DFT results

thermal RuSi ALD with Ru3(CO)12 in the first half-cycle and SiH2Cl2 in the second on the Ru/Si-terminated RuSi(110) substrate (CsCl structure type), doses: 10 Pa for 2 s then 100 Pa for 10 s, with 5 s purges | a mean-field microkinetic model on optB88-vdW//rev-vdW-DF2 (worse than guessing on published processes) (remark: this model missed its lab check; growth from the precursor alone may be false; the model has no sink for the precursor's carbon, so any that stays limits growth; some by-products' volatility is assumed; unlimited, CVD-like growth from an endless supply of gas, off the film's composition) | net Ru atom uptake per ALD cycle at 300 °C 74000 atoms/nm² | net Si atom uptake per ALD cycle at 300 °C 110000 atoms/nm²
5L-WSe2 in the AbA/CaC/AcA/CaC/AbA stacking configuration, stacking listed bottom to top, anions in uppercase | rev-vdW-DF2 with spin-orbit coupling (remark: not checked against measurements) | VBM at Γ relative to the vacuum level above -5.084 eV | VBM weight on layer 1 from the bottom 7 % | VBM weight on layer 2 from the bottom 26 % | VBM weight on layer 3 from the bottom 34 % | VBM weight on layer 4 from the bottom 26 % | VBM weight on layer 5 from the bottom 7 %
H3O⁺-promoted hydrolysis of the Si–N bond of the Si3N4 model cluster Si(NH2)(OH)2-NHSiH3 in water, 3 extra explicit H2O, [etchant] = 1 M, associative pathway | ωB97M-V/SMD//B3LYP-D4 (remark: this method missed its lab check) | electronic energy of adduct INT3 minus the sum of the electronic energies of the isolated reactants -128.1 kJ mol⁻¹ | electronic energy of the fourth saddle point (Si–N dissociation step) relative to the separated-reactant asymptote -99.3 kJ mol⁻¹ | electronic energy change from the isolated reactants to the product complex -142.0 kJ mol⁻¹
clean RuAl(110), F atom (bonded to 2 Al and Ru of the surface) of reacted WF6 (split into F4W (on Al and Ru) and 2 × F (on Al and Ru)), adsorption density 1.00 nm⁻² | r2SCAN ΔSCF on r2SCAN+rVV10 geometries (remark: not checked against measurements; other products may be lower) | F 1s CLS vs. W-bonded F in gas-phase WF6 (WF of the adsorbate-free surface added) -3.97 eV | initial-state contribution to the fluorine 1s chemical shift from fluorine bonded to tungsten in WF6 vapour, corrected by adding the adsorbate-free substrate's work function -1.17 eV | F 1s final-state shift (screening part only) vs. W-bonded F in WF6(g), after adding the adsorbate-free surface work function -2.80 eV
hexagonal OZn (P63mc, hexagonal), substitutional Cu solute on the Zn site at the (0001) growth fault (I1), charge state -1 | r2SCAN (remark: the charge may not stay on the guest) | net atomic charge of Cu from Bader analysis, site nearest the fault plane 0.87 e | nearest-neighbor distance of Cu on the site nearest the fault plane 2.005 Å | net atomic charge of Cu from Bader analysis, far from the fault 0.89 e | distance between Cu and its closest neighboring atom, far from the fault 1.989 Å
HF over fluorinated c-Y2O3(111) (bixbyite, 3.1 F_br per nm²), undissociated, 0.52 molecules/nm² | RPA@PBEsol//r2SCAN+rVV10 (remark: not checked against measurements; at best metastable, as a reacted form is lower in r2SCAN+rVV10) | adsorption energy E_ads (negative = exothermic) -0.96 eV
monoclinic (P21/c) Hf0.5Zr0.5O2 with Y on 6.25% of the cation sites and Ta on 6.25% of the cation sites, stress-free, one quasi-random Hf14Zr14Y2Ta2O64 cell | r2SCAN+rVV10 | Z*(Y), mean 3.97 e | Z*(Hf), mean 5.19 e | Z*(Zr), mean 5.27 e | Z*(Ta), mean 6.27 e | Z*(O), mean -2.61 e
amorphous Si3N4 with NH2 and NH surface densities of 4.3 and 4.3 nm⁻², etch step (*N)3SiF + HF(g) + NH3(g) → (*N)2SiF2 + *NH + NH3(g) (HF breaking the Si-N back bond, with NH3 as the proton's relay), at the silicon atom that originally has one 1.60 Å Si-F bond and 1.73, 1.76 and 1.78 Å Si-N bonds, losing the 1.73 Å bond, 1.16 nm² per cell | r2SCAN+rVV10 (remark: one patch of a glass that a learned potential made; one site of one small amorphous model; the surface is metastable, as it has a lower form) | highest occupied level of the slab relative to the vacuum level before reaction -4.91 eV | lowest unoccupied orbital energy of the initial slab on the absolute vacuum scale -1.03 eV